Computed values

trigonal Hf2S3Te [P3m1] by vdW-DF-C09 => D(E) averaged from about 0.2 eV below to about 0.2 eV above EF 0.202 states/eV per atom
CsCl-type sodium iodide by PBE => crystallographic density Dx 3.707 g/cm³, mean nearest-neighbour distance 3.520 Å, length of lattice vector a 4.065 Å, mean bond length between the Na site and its 8 nearest neighbours 3.520 Å [measured: NaI (Fm-3m): density = 3.67 g/cm³ (undoped)]
trigonal TaGe2Sb [P3m1] by rev-vdW-DF2 => ΔHf 0.35 eV atom⁻¹
ZrHf3O8 [C222] by SevenNet-l3i5+D3(BJ) (machine-learned potential) => incompressibility 186 GPa
orthorhombic TiTaAl6 [Cmmm] by r2SCAN => D(E) averaged from about 0.2 eV below to about 0.2 eV above EF 0.271 states/eV per atom
γ′-tetranickel nitride, biaxially strained by -0.5% in the (110) plane by PBEsol => D(E) averaged from about 0.2 eV below to about 0.2 eV above EF 1.525 states/eV per atom, spin polarization near the Fermi level -45.94 %, highest spin moment of any atom 0.657 μB, elastic strain energy 0.625 meV atom⁻¹, avg. in-plane stress (+ = tension) -1.505 GPa
Hf2TiVO8 [P2], +1.2% uniaxial strain along [010] by PBEsol => magnetic moment per atom 0.08 μB per atom
Zr2TiSiO8 [Cmm2] by mBJ => hole conductivity effective mass (directional harmonic mean) 2.829 m_0